Calculated properties

At the DFT-LDA level, TiMo₂NbS₈ [#156] ([1-100] axis strained uniaxially by -2%) shows a density of states within about 0.4 eV of the Fermi level of 0.300 states/eV per atom.

According to DFT (PBEsol), MoRe3S4Te4 [R3m] (remark: doubtful) has a density of states within about 0.4 eV of the Fermi level of 0.245 states/eV per atom.

At the WC level, Be₃C₂Ge [#194] shows a density of states within about 0.4 eV of the Fermi level of 0.180 states/eV per atom.

At the DFT (PBEsol) level, Fe₁₃Ge₃ [#221] shows a density of states within about 0.4 eV of the Fermi level of 0.904 states/eV per atom, a spin polarisation near the Fermi level of -6.58 % and a largest spin moment on one atom of 2.431 μB.

At the DFT (PBEsol) level, MoCoSi [#38] ([001] axis strained uniaxially by +0.5%) shows a density of states within about 0.4 eV of the Fermi level of 0.679 states/eV per atom, an energy relative to the unstrained cell of 0.338 meV/atom and a uniaxial stress, positive in tension of 1.873 GPa.

According to DFT-LDA, Sr3Hf2TaO9 [P4/mmm] has a density of states within about 0.4 eV of the Fermi level of 0.144 states/eV per atom.

At the DFT-LDA level, TaTi₂C₂Si [#187] (remark: doubtful: the average over energy may be far from the value at the Fermi level itself, and can even change the other way) shows a density of states within about 0.4 eV of the Fermi level of 0.355 states/eV per atom.

According to DFT (PBEsol), ZrMoN2 [P-3m1] (P-3m1 order with 62% unlike pairs) has a density of states within about 0.4 eV of the Fermi level of 0.410 states/eV per atom and an energy relative to the P-3m1 order with 25% unlike pairs of -36.81 meV/atom.

At the DFT-LDA level, TiSn₂PtS₈ [#10] shows a density of states within about 0.4 eV of the Fermi level of 0.194 states/eV per atom.

According to DFT (PBE), Ag₆AsPO₈ [#195] (remark: doubtful) has a density of states within about 0.4 eV of the Fermi level of 0.075 states/eV per atom.

At the vdW-DF-C09 level, Sb₁₀Se₃ [#166] shows a density of states within about 0.4 eV of the Fermi level of 0.175 states/eV per atom.

At the DFT (PBE) level, Al7CCl12 [R-3] (remark: doubtful) shows a density of states within about 0.4 eV of the Fermi level of 0.182 states/eV per atom.

According to MS2, ZrGe₂SiSe₈ [#44] (at 4 gigapascals) has a density of states within about 0.4 eV of the Fermi level of 0.394 states/eV per atom.

At the DFT (PBEsol) level, ZrVTa₂Ti₂C₆ [#156] (-3% (0001) biaxial strain) shows a density of states within about 0.4 eV of the Fermi level of 0.302 states/eV per atom, an energy relative to the unstrained cell of 37.37 meV/atom and a mean in-plane stress, positive in tension of -19.78 GPa.

According to DFT (PBEsol), Si₃P₄ [#176] has a density of states within about 0.4 eV of the Fermi level of 0.154 states/eV per atom.

According to rSCAN, WMo₂TaTe₈ [#6] (in the WMo₂VTe₈ lattice) has a density of states within about 0.4 eV of the Fermi level of 0.286 states/eV per atom.